Computed values

crystal & symmetry & system & method & remark & result \\
\hline
adlayer of dmap on Al/Cu-terminated η2-CuAl(001) (axes b < c < a) & - & 1.23 nm² cell, dmap: 1-dimethylamino-2-propoxide & RPBE//rev-vdW-DF2 & not checked against measurements & integral formation energy per adsorbate at 0.8 nm⁻² coverage, vs. CH$_{4}$(g), H$_{2}$O(g), NH$_{3}$(g) and H$_{2}$(g) 4.60 eV; integral formation energy per adsorbate at 1.6 nm⁻² coverage, vs. CH$_{4}$(g), H$_{2}$O(g), NH$_{3}$(g) and H$_{2}$(g) 4.67 eV; integral formation energy per adsorbate at 2.4 nm⁻² coverage, vs. CH$_{4}$(g), H$_{2}$O(g), NH$_{3}$(g) and H$_{2}$(g) 4.97 eV; integral formation energy per adsorbate at 3.2 nm⁻² coverage, vs. CH$_{4}$(g), H$_{2}$O(g), NH$_{3}$(g) and H$_{2}$(g) 5.26 eV \\
4H-SiC & P63mc & Mn on C's site, 4H polytype, quasi-cubic (k) C site, charge +1, 2 unpaired electrons, Mn relaxed off the site, like an interstitial beside a vacancy & HSE06 & from a small supercell, whose images affect the defect strongly & on-site force constant of Mn along the softest direction 8.7 eV/Å²; intermediate principal value of the onsite force-constant tensor Φ$_{ii}$ of the manganese atom 23.0 eV/Å²; on-site force constant of Mn along the stiffest direction 23.6 eV/Å² \\
first transition state in the aqueous oxidation of the Si-Ge bond of SiH2(OH)-GeH3 (a cluster model of SiGe) by H2O2 with HF & - & 3 further explicit waters, etchant at 1 mol/L, its parts already together, multistep oxidation; at this point: Si-O forms and 5 H transfers & ωB97M-V/SMD//B3LYP-D4 & - & Wiberg index of the scissile Si–Ge bond to the leaving group 0.96; intrinsic atomic orbital partial charge on the central silicon atom 0.87 e; q$_{IAO}$(leaving Ge) 0.16 e; Wiberg index of the developing Si···O bond 0.22 \\
adsorbed IrCl(CO)$_{3}$ on Ir(111) with preadsorbed B at 21.3 atoms/nm² & - & lateral cell area: 1.03 nm² & rev-vdW-DF2 & this method missed its lab check on clean surfaces; the surface itself rearranges; an adsorbed state may be short-lived; the search may have missed a lower arrangement of the layer & adsorption energy, with more negative values meaning stronger binding -2.46 eV \\
a Si vacancy near the interface of nitrided SiO2 on the polar faces of 4H-SiC & - & 5.8 Å into the 4H-SiC from interface 1, the Si face, (0001), of 4H-SiC against nitrided SiO2, at a site bonded to 4 C, Fermi level at the VBM of 4H-SiC, against Si & HSE06 & one site in one model; the defect moves or rebonds away from this site; not checked against measurements & E^f (q = +2) 3.39 eV; E^f (q = 0) 6.70 eV \\
HfZrO4 & Cmmm & Rh on Zr's site & r2SCAN & - & nearest-neighbour Rh–O distance, charge state -2 2.12 Å; Rh displacement from the ideal lattice site, charge state -2 0.00 Å; nearest-neighbour Rh–O distance, charge state -3 2.21 Å; Rh displacement from the ideal lattice site, charge state -3 0.00 Å; nearest-neighbour Rh–O distance, charge state -5 2.00 Å; Rh displacement from the ideal lattice site, charge state -5 1.31 Å \\
F-terminated amorphous HfO$_{2}$ (6.7 F nm⁻²) & - & C atom (bonded to H and 2 O) of intact adsorbed HCOOH, at a coverage of 0.84/nm² & r2SCAN ΔSCF on r2SCAN+rVV10 geometries & its lab check passed, but had no case like this; one small patch, and a learned potential made the glass; the surface is metastable, as it has a lower form; at best metastable, as a reacted form is lower; a bond of the surface opens; less sure, as electrons probably drifted into a level that the hole pulls down & C 1s core ionization energy (relative to the vacuum level of the surface with no adsorbate, calibrated using one experimental peak) 294.91 eV \\
product complex for the gas-phase ligand-exchange reaction AlF$_{3}$ + SiH(CH$_{3}$)$_{3}$ → AlHF$_{2}$ + SiF(CH$_{3}$)$_{3}$ & - & S = 0 & ωB97X-D3(BJ) & - & Al–F distance (bond broken in the reaction) 1.91 Å; Mayer bond order (MBO) of the Al–F bond cleaved during the reaction 0.44; Si–H distance (bond broken in the reaction) 4.38 Å; Mayer bond order (MBO) of the Si–H bond cleaved during the reaction 0.00; r(Al–H) for the bond made in the reaction 1.57 Å; Mayer bond order of the new Al–H bond made by the reaction 0.97 \\
GaN(0001), with three F for every four top Ga atoms & - & ligand transfer F* + Si(CH3)4 → CH3* + SiF(CH3)3, which hands CH3 to a top Ga atom (originally bonded to 3 N and 3 F), 1.40 nm² cell & ωB97M-V//r2SCAN+rVV10 & not checked against measurements; the polar slab has an unscreened field & E$_{ads}$ before reaction (negative = bound) -0.97 eV; energy change from the separated reactants to the products as adsorbed, desorption not included -1.69 eV \\
a-InGaZnO (In:Ga:Zn = 10:1:1) & - & In atom (bonded to 5 O and 1 H; to 5 O without the defect; 2.31 Å from the defect) at an O vacancy holding two H (charge 0; as two H on metals; the missing O was bonded to 2 In and 1 Ga; nearest metals In at 1.8 Å, In at 2.1 Å, Ga at 2.9 Å, In at 3.2 Å and In at 3.5 Å) & r2SCAN & not checked against measurements; a learned potential made the glass; with the core hole its sign may differ & initial-state In 1s core-level shift (CLS) from the mean In binding energy in the defect-free film -0.11 eV; initial-state contribution to the In 1s binding energy shift, referenced to the same atom with no defect present -0.03 eV \\
α-cristobalite SiO2(101) with 4.9 single silanols per nm² & - & band of the skeletal bend at CH bonded to two C and Ru (mixed with the bend of CH bonded to two C and Ru; skeletal bend at Ru bonded to five C and two O; the higher in wavenumber of 2 such; one mode per cell) at the reacting site before the step O-Ru(C5H5)* + H2O + H2O → O-Ru(OH)* + CpH + H2O (earlier: RuCp2 binds at O-H and loses Cp as CpH), 1.6 nm² cell & r2SCAN+rVV10 & such values missed their lab check in r2SCAN+rVV10 & vibrational frequency in the harmonic approximation 824 cm-1 \\
gaseous WFCl5 & - & name: pentachlorofluorotungsten & binary-encounter-Bethe (BEB) theory on G0W0 levels//ωB97X-D3(BJ) & not checked against measurements & total electron-impact ionization cross section at 100 eV 21.6 Å²; total electron-impact ionization cross section at 200 eV 17.1 Å²; total electron-impact ionization cross section at 500 eV 9.99 Å²; total electron-impact ionization cross section at 1000 eV 6.04 Å² \\